Calculated properties

Q: What does rev-vdW-DF2 give for MoCl4 adsorbed at 4.0 N(CH3)2 nm⁻² precoverage on the Si-terminated tetragonal MoSi2(112) surface (1.24 nm² cell) (remark: the surface itself rearranges; a bond is so stretched that an adsorbate may be little more than its pieces; the layer rearranges into a higher form than its reference, and a lower one may exist; an adsorbed state may be short-lived)?
A: The net QTAIM charge on the adsorbate is -1.46 e, the work function shift upon adsorption is 0.54 eV and the top harmonic vibrational frequency of the adsorbed species is 352 cm^-1.

Q: What does PBEsol ΔSCF on r²SCAN+rVV10 geometries give for an N atom (in C11H24N3Zr; bonded to 2 C and Zr; accepting an H bond from O; one of 2 alike) of reacted ZrCp(NMe2)3 (turned into C11H24N3Zr (with H from the slab, on O)) on α-cristobalite SiO2(101) surface with 4.9 single silanol groups per nm² (coverage 0.61 per nm²) (remark: not checked against measurements; other products may be lower)?
A: The ΔEB(N 1s) referenced to the mean of 3 N atoms bonded to 2 C and Zr in gas-phase CpZr(NMe2)3 is 0.24 eV.

Q: What does r2SCAN give for a Zn atom (bonded to 4 O; 3.40 Å from the defect) at an O vacancy (charge +2; the missing O was bonded to 1 Ga and 2 Zn; nearest metals Zn at 1.9 Å, Ga at 2.4 Å, Zn at 2.4 Å, Ga at 2.7 Å and Zn at 2.8 Å) in amorphous gallium zinc oxide with an atomic Ga:Zn ratio of 1:1 (remark: not checked against measurements; a learned potential made the glass; without the cell's charged background, about 0.2 eV higher per unit of positive charge; with the core hole its sign may differ)?
A: The initial-state ΔBE(Zn 1s) vs. the Zn mean in the defect-free film is 0.04 eV and the initial-state Zn 1s core-level shift (CLS) from the same atom's binding energy in the pristine structure is 0.06 eV.

Task: estimate the RPBE//rev-vdW-DF2 result for CH3 adsorbed on Si-terminated MnP-type RhSi(011) (axes b < a < c) precovered with 4.4 CH2CHCH2 per nm² (1.58 nm² cell) (remark: the same calculation in rev-vdW-DF2 missed its lab check on clean surfaces; the layer rearranges into a higher form than its reference, and a lower one may exist).
Answer: chemisorption or physisorption energy (negative if bound) -1.48 eV and weakening of adsorption relative to the clean surface (positive if weaker) 0.77 eV

Task: estimate the ωB97M-V/SMD//B3LYP-D4 result for the aqueous cleavage of the Sc-N bond of ScF2(H2O)-NHSc(OH)2(H2O) (a cluster model of ScN) by HCl (3 further explicit waters, etchant at 1 mol/L, its parts already together, a path on which the metal first binds the new group) (remark: this method missed its lab check; the metal has fewer neighbors than in many solids, so may react far more easily than its film; the metal may hold too few waters; ωB97M-V's barriers on metals are below measured ones; forms with a further bridge, which can be much lower, were left out).
Answer: Δ‡G at 25 °C (greatest increase from the reactants or any preceding local minimum) 59.5 kJ mol⁻¹ and log10 of the reaction rate per bond in 1/s from the Eyring equation at 25 °C with the preassociated etchant complex at 1 M 2.4

Q: What does harmonic transition-state theory on rev-vdW-DF2 give for the splitting of adsorbed BHN(C(CH3)(NCH3))(CH3) into surface-bound BH and N,N'-dimethylacetamidinate fragments on the (0001) face of cobalt (Me-amd: N,N'-dimethylacetamidinate) (remark: this method missed its lab check on barriers)?
A: The log10 of the rate constant of the forward reaction in s⁻¹ at 200 °C is 4.4, the log10 of the rate constant of the forward reaction in s⁻¹ at 300 °C is 6.1, the log10 of the rate constant of the forward reaction in s⁻¹ at 400 °C is 7.3 and the log₁₀(k_−1/s⁻¹), reverse step, per site with θ = 1 for each reacting adsorbate, T = 300 °C is 9.6.

Task: estimate the PBEsol result for substitutional Ru on Ti sites at the (131) twin boundary in C54 TiSi2 (1.37 solute atoms per nm², with a the shortest axis and c the longest) (remark: not checked against measurements).
Answer: segregation energy at the most favorable site relative to the corresponding bulk TiSi2 site, negative if segregating -0.24 eV

Q: What does r²SCAN+rVV10 on r²SCAN geometries give for the recoil ejection of O from the surface of hydroxylated monoclinic HfO2(001) with 7.6 bridging OH per nm² (kick along the outward normal to the O atom, which has 3 O-Hf bonds to the surface and lies 2.22 Å below the highest atom, 1.06 nm² cell at 0 K) (remark: not checked against measurements)?
A: The ΔE for removal of neutral O to infinity (all atoms frozen) is 10.01 eV.

Task: estimate the PBEsol on rescaled r²SCAN geometries result for an excess carbon atom in a-W64B20N16 (in one cell, at the highest saddle of the easiest endless path, with nearby atoms B 1.57, B 1.66, W 2.07, W 2.09, W 2.18 Å away, without zero-point energy) (remark: not checked against measurements; a cell of the glass isn't fully settled; the settled glass's own saddles weren't calculated, which makes the barrier unsure; an unconverged hop may be higher; for H in metallic glasses such barriers are mostly above the measured ones; a learned potential made the glass).
Answer: activation energy of permeation per atom, from diamond 2.11 eV and Ea for diffusion 2.43 eV

Q: What does r²SCAN on HSE06 geometries give for the Si-Zn pair (Si_As–Zn_Ga) in zincblende AsGa (charge -1, spin 1/2, about C3v symmetry, nucleus: Ga with 1 Si at 2.38 Å and 3 As at 2.46 to 2.49 Å, 2.38 Å from the atom with the most spin, mean of 3 alike) (remark: the isotropic part lacks core polarization; in a test radical the isotropic part was over 25% off the all-electron value)?
A: The isotropic hyperfine parameter a(⁶⁹Ga) is -6.65 MHz and the ⁶⁹Ga anisotropic hyperfine parameter b (A∥ = a + 2b) is 3.33 MHz.

Task: estimate the binary-encounter-Bethe (BEB) theory on G0W0 levels//ωB97X-D3(BJ) result for gaseous NiOF (name: fluorooxonickel) (remark: not checked against measurements).
Answer: ⟨σ_ion v⟩ for Maxwellian electrons at kT_e = 2 eV 4.5e-17 m³/s, ⟨σ_ion v⟩ for Maxwellian electrons at kT_e = 3 eV 5.5e-16 m³/s, ⟨σ_ion v⟩ for Maxwellian electrons at kT_e = 5 eV 4.7e-15 m³/s and ⟨σ_ion v⟩ for Maxwellian electrons at kT_e = 10 eV 3e-14 m³/s

Task: estimate the PBEsol on HSE06 geometries result for the Y-vacancy pair (Y_La–v_O) in A-La2O3 (charge +1, spin 1/2, on the O site with 6 La at a mean 2.73 Å, about Cs symmetry, nucleus: Y with 6 O at 2.19 to 2.61 Å, part of the defect, 3.97 Å from the atom with the most spin).
Answer: integrated spin magnetization in the atom's Voronoi volume 0.107 electrons